monoclinic Ir2CoNiSi4 [Pm, monoclinic] was studied in DFT (PBE), where its a equals 5.339 Å, its lattice parameter b equals 3.316 Å, its unit-cell edge length c equals 6.056 Å, its density equals 9.518 g cm⁻³, its avg. NN distance rNN equals 2.351 Å and its ∠(a, c) of the conventional cell equals 90.19 °.